First-principles data

DFT (LDA) gives trigonal RuRh$_2$Ag in P3m1, #156 (at the lattice parameters of RuCo$_2$Ag) a density of electronic states g(E) within roughly 0.2 eV on either side of the Fermi level of 1.221 states/eV per atom and a Fermi-surface average of v$_F$ of 3.318 10⁵ m/s.
hybrid DFT (HSE06) predicts that NiSn in P63/mmc has a density of electronic states g(E) within roughly 0.2 eV on either side of the Fermi level of 0.387 states/eV per atom and a Fermi-surface average of v$_F$ of 9.613 10⁵ m/s.
MS0 gives trigonal Sn$_6$SiC in P3m1, #156 a density of electronic states g(E) within roughly 0.2 eV on either side of the Fermi level of 0.258 states/eV per atom.
DFT (r2SCAN) gives Li2TlI3 in P-4m2 (at 3 GPa) an atomic volume of 30 Å3/atom.
r2SCAN+SOC predicts that Ca2La2Ru in P4/mmm has an atomic volume of 36 Å3/atom.
OFR2 gives rhombohedral Zr$_3$SeS$_2$ in R32, #155 an atomic volume of 18 Å3/atom.
DFT (LDA) predicts that tetragonal Y$_3$Fe$_2$Mg in P4/mmm, #123 (remark: doubtful) has a total magnetic moment per atom of 0.0 Bohr magnetons per atom.
hybrid DFT (HSE06) gives cubic K$_4$AuCl$_3$ in Pm$\bar{3}$m, #221 a cell parameter a of 6.481 Å, a density of 2.804 g/cc and a mean nearest-neighbor separation of 3.240 Å.
hybrid DFT (HSE06) predicts that Na2LiTlCl6 in Fm-3m has a computed lowest direct band-gap energy E$_{dir}$ of 2.984 eV.
DFT (PBEsol) predicts that monoclinic Zn$_2$PbSnS$_4$ in P2/m, #10 has a Voigt–Reuss–Hill shear modulus of 23.90 GPa, an isotropic Young's modulus in the Voigt–Reuss–Hill (VRH) scheme of 64.89 GPa, a highest Gamma-point phonon wavenumber of the calculated cell of 273.7 cm⁻¹, a polycrystalline Poisson's ratio ν (Hill average) of 0.358, a polycrystalline longitudinal elastic wave velocity v$_l$ of 4.210 km s⁻¹ and an isotropic aggregate V$_S$ of 1.982 km s⁻¹.
WC predicts that C15 ZrCo$_2$ in Fd$\bar{3}$m, #227 (uniaxial [001] strain of +1.6%) has a computed band gap of 0.0 eV.
SevenNet-l3i5 (machine-learned potential) gives cubic ScAgCuMg in F$\bar{4}$3m, #216 a formation energy per atom of -0.2 eV/atom.
hybrid DFT (HSE06) predicts that tetragonal ordered Hg$_{0.6}$Zn$_{0.4}$Te in I$\bar{4}$m2, #119 has an average electron effective mass of 0.05 m_0.
hybrid DFT (HSE06) gives tetragonal SrCaLa$_2$Rh in P4/mmm, #123 a density of electronic states g(E) within roughly 0.2 eV on either side of the Fermi level of 0.683 states/eV per atom.
HISS gives cubic WAgNi$_4$ in F$\bar{4}$3m, #216 a density of electronic states g(E) within roughly 0.2 eV on either side of the Fermi level of 0.613 states/eV per atom.
hybrid DFT (HSE06) predicts that Ta4WV in P4/mmm has an incompressibility of 217 GPa.
MS-PBEl predicts that hexagonal LaZnSi in P6$_3$/mmc, #194 has a density of electronic states g(E) within roughly 0.2 eV on either side of the Fermi level of 0.676 states/eV per atom.
HSE03 predicts that monoclinic MgRuPb$_2$O$_6$ in C2/m, #12 has a density of electronic states g(E) within roughly 0.2 eV on either side of the Fermi level of 0.172 states/eV per atom, a spin polarization around the Fermi energy of 95.72 % and a largest local magnetic moment (spin contribution) of 1.501 μ_B.
r2SCAN+D4 gives trigonal RaGaO$_6$I in P312, #149 a lowest optical-branch frequency at the BZ center (negative for an imaginary mode) of 79.12 cm⁻¹, an orientationally averaged electronic relative permittivity ε$_r$,∞ of 3.216, a directionally averaged long-wavelength refractive index of 1.793 and a signed birefringence (n$_ε$ − n$_ω$) of -0.077.
DFT (PBEsol) gives tetragonal Ba$_4$Zn in I4/m, #87 an atomic volume of 46 Å3/atom.
DFT (PBEsol) gives SrAl in Cmcm a density of electronic states g(E) within roughly 0.2 eV on either side of the Fermi level of 0.943 states/eV per atom, a Fermi-surface average of v$_F$ of 3.042 10⁵ m/s, an orientationally averaged unscreened plasma frequency of 2.876 eV and a ρ × λ (directional average) of 23.18 10⁻¹⁶ Ω m².
hybrid DFT (HSE06) predicts that rhombohedral LaYCu$_2$O$_6$ in R32, #155 has a highest Gamma-point phonon wavenumber of the calculated cell of 599.8 cm⁻¹.
DFT (PBEsol) predicts that WMo3N4 in P-3m1 has a lowest optical-branch frequency at the BZ center (negative for an imaginary mode) of 94.25 cm⁻¹, a phonon contribution to the basal-plane electrical resistivity at 300 K of 11.23 uOhm cm, an e-ph resistivity at 300 K (I ∥ c) of 47.22 uOhm cm, an electron-phonon coupling constant λ of 0.641 and a 300 K electron mean free path of 5.473 nm.
evGW0@PBEsol gives trigonal Pb$_2$CdSTe$_2$ in P$\bar{3}$m1, #164 a computed lowest direct band-gap energy E$_{dir}$ of 1.142 eV.
DFT (LDA) gives BeZn2S3 in Imm2 (at 9 GPa) a lowest optical-branch frequency at the BZ center (negative for an imaginary mode) of 86.41 cm⁻¹, an orientationally averaged electronic relative permittivity ε$_r$,∞ of 6.056 and a directionally averaged long-wavelength refractive index of 2.461.
DFT (r2SCAN) gives triclinic Y$_5$ScWO$_{12}$ in P1, #1 (remark: doubtful) a hole conductivity effective mass (directional harmonic mean) of 2.732 m_0.
Stillinger-Weber (force field) predicts that trigonal ZnS in P3m1, #156 (biaxial ε$_∥$ = -2%, (11$\bar{2}$0) plane) has an E(ε) − E(0) of 5.493 meV atom⁻¹ and a mean in-plane stress (negative in compression) of -2.426 GPa.
r2SCAN+D3(BJ) predicts that monoclinic ordered Hf$_{0.75}$Ti$_{0.25}$O$_2$ in C2/m, #12 (biaxial ε$_∥$ = -1.6%, (001) plane) has an atomic volume of 12 Å3/atom.
r2SCAN+SOC gives Sc4BiAs2Te in Cmmm a density of electronic states g(E) within roughly 0.4 eV on either side of the Fermi level of 0.326 states/eV per atom and a formation energy referenced to the Cmmm phases of Sc$_4$Bi$_3$Te and Sc$_4$As$_3$Te of 86.32 meV atom⁻¹.
PBEsol on HSE06 bands with spin–orbit coupling predicts that InAlN2 in P3m1 (+0.5% biaxial strain in the (11-20) plane) has a directionally averaged electron mobility at 300 K of 1025 cm²/Vs, a mean electron mobility in the plane of strain at 300 K of 1034 cm²/Vs, a μ$_e$ at 300 K (⊥ strained plane) of 1008 cm²/Vs, a hole mobility at 300 K averaged over x, y and z of 45.08 cm²/Vs, a mean in-plane hole mobility at 300 K (plane of strain) of 27.34 cm²/Vs and a hole mobility perpendicular to the strained plane at 300 K of 80.55 cm²/Vs.
DFT (r2SCAN) predicts that tetragonal MgY$_2$ScP in P4/mmm, #123 has a computed band gap of 0.0 eV.
AM05 gives rhombohedral NaLa$_2$TaS$_6$ in R3, #146 (remark: doubtful: it includes the strain energy of another functional's geometry) a formation energy per atom of -1.5 eV/atom.